PBEsol ΔSCF on r2SCAN geometries predicts that interstitial Rh (Rhᵢ) in wurtzite GaN (charge +3, atom: N with 4 Ga at 2.01 to 2.05 Å and 1 Rh at 2.21 Å, 2.2 Å from the defect) (remark: such values missed their lab check) has a core-level N 1s binding-energy shift (relative to the perfect crystal) of 1.67 eV.

r2SCAN ΔSCF on r2SCAN+rVV10 geometries predicts that an N atom (in C8H24N4Ta; bonded to 2 C and Ta; N-C 1.45 to 1.46 Å, N-Ta 1.97 Å) of reacted Ta(NMe2)5 (split into C8H24N4Ta (on Ge) and C2H6N (on Ge)) on bare Ge(100) slab with p(2×2) dimer buckling (surface coverage 0.78 nm⁻²) (remark: not checked against measurements; other products may be lower) has a core-level N 1s binding-energy shift (relative to N bonded to 2 C and Ta in gaseous Ta(NMe2)5, a mean over 5 such atoms) of 0.74 eV, an initial-state part of the N 1s shift (relative to N bonded to 2 C and Ta in gaseous Ta(NMe2)5, a mean over 5 such atoms) of 2.20 eV and a final-state (screening) part of the N 1s shift (relative to N bonded to 2 C and Ta in gaseous Ta(NMe2)5, a mean over 5 such atoms) of -1.46 eV.

r2SCAN ΔSCF on r2SCAN+rVV10 geometries gives an N atom (in C4H12HfN2; bonded to 2 C and Hf, and to Hf of the surface) of the adsorbed product of the step O-H* + O-Hf(NMe2)3* → (O)2Hf(NMe2)2* + HNMe2 (earlier: Hf(NMe2)4 binds at O-H and loses NMe2 as HNMe2) on amorphous HfO₂ with a surface OH density of 6.7 nm⁻² (surface coverage 0.84 nm⁻²) (remark: not checked against measurements; one small patch, and a learned potential made the glass; the product may have lower forms) a core-level N 1s binding-energy shift (relative to N bonded to 2 C and Hf in gaseous Hf(NMe2)4) of -0.73 eV, an initial-state part of the N 1s shift (relative to N bonded to 2 C and Hf in gaseous Hf(NMe2)4) of 0.22 eV and a final-state (screening) part of the N 1s shift (relative to N bonded to 2 C and Hf in gaseous Hf(NMe2)4) of -0.95 eV.

r2SCAN ΔSCF on r2SCAN+rVV10 geometries predicts that an N atom (in a molecule with no bond to the surface; bonded to H and 2 Si; accepting an H bond from O, donating an H bond to O) of intact adsorbed SiMe3(NHSiMe3) on Si(100)-2×1 surface saturated with H–Si–Si–OH dimers, all oriented the same way within a row (surface coverage 0.85 nm⁻²) (remark: not checked against measurements; the surface is metastable, as it has a lower form) has a core-level N 1s binding-energy shift (relative to N bonded to H and 2 Si in gaseous SiMe3(NHSiMe3)) of -0.74 eV, an initial-state part of the N 1s shift (relative to N bonded to H and 2 Si in gaseous SiMe3(NHSiMe3)) of 0.53 eV and a final-state (screening) part of the N 1s shift (relative to N bonded to H and 2 Si in gaseous SiMe3(NHSiMe3)) of -1.27 eV.